Simulation summary

According to DFT (r2SCAN), InGe3N3 (space group P21/c) has a ρ_calc of 5.53 g/cm^3, a formation energy with respect to competing phases of 89 meV per atom, a cohesive energy of 4.09 eV atom⁻¹ and an electronic density of states at the Fermi level N(E_F) of 0.06 per eV per atom.